At the TM level, a substitutional Sb impurity at the Ge site in CaMgGe (space group P4/nmm) (1 in 8) (remark: doubtful: it includes the strain energy of another functional's geometry) shows a substitution energy of -0.21 eV.

At the PBEsol level, a substitutional Gd impurity in face-centered cubic rhodium (1 in 27) shows a substitution energy of -0.43 eV.

At the r2SCAN+rVV10 level, a substitutional Cd impurity at the Ga site in Ru₃FeGa₂ (space group P4/mmm) (1 in 8) shows a substitution energy of 1.98 eV.

According to rMS-RPBEl, a substitutional Sb impurity at the Bi site in LaNiBi (space group P6₃/mmc) (1 in 12) (remark: doubtful: it includes the strain energy of another functional's geometry) has a substitution energy of -0.75 eV.

According to HSE06, a substitutional Al impurity at the Sn site (site 1 of 3) in ordered Sn₀.₃Ge₀.₆Si₀.₁ (space group Cm) (1 in 9) has a substitution energy of 0.23 eV.

At the MACE-MPA-0 (machine-learned potential) level, Na substituting for Cd in CdAs2 (space group I4122) (1 in 8) shows a substitution energy of -0.58 eV.

According to SOGGA, a substitutional Ti impurity at the Ta site in half-Heusler TaCoSn (space group F4̄3m) (1 in 8) (remark: doubtful: it includes the strain energy of another functional's geometry) has a substitution energy of -0.01 eV.

At the r2SCAN+D3(BJ)-ATM level, a substitutional P impurity at the N site (3-fold site) in BaN₃Cl (space group P2₁/m) (1 in 18) shows a substitution energy of 1.09 eV.

According to PBEsol, a substitutional As impurity at the P site in YFe₂GeP (space group I4mm) (1 in 5) has a substitution energy of 1.10 eV.

At the r2SCAN level, a substitutional vanadium impurity at the Ge site in MnCoGe (space group P6₃/mmc) (1 in 12) (remark: doubtful: it includes the strain energy of another functional's geometry) shows a substitution energy of 1.14 eV.

At the r2SCAN+SOC level, a substitutional La impurity at the Sc site in ScRh₄ (space group C2/m) (1 in 6) shows a substitution energy of 1.69 eV.

According to LDA, a substitutional Sb impurity at the As site in MgPt₅As (space group P4/mmm) (1 in 4) (remark: doubtful: it includes the strain energy of another functional's geometry) has a substitution energy of 0.36 eV.

At the SevenNet-l3i5 (machine-learned potential) level, P substituting for Te in Mg2Cd2S3Te (space group P3m1) (1 in 4) shows a substitution energy of 0.87 eV.

According to SevenNet-l3i5 (machine-learned potential), Sr substituting for Ca in Ca2Ni4InSb3 (space group C222) (1 in 6) has a substitution energy of -0.10 eV.

At the r2SCAN level, Ag substituting for Au in LaAuCu4 (space group F-43m) (1 in 4) shows a substitution energy of 0.67 eV.

At the PBEsol level, a substitutional Ge impurity at the Sb site (site 4 of 6) in ordered In₀.₆₂₅Al₀.₃₇₅Sb (space group Amm2) (1 in 16) shows a substitution energy of 0.68 eV.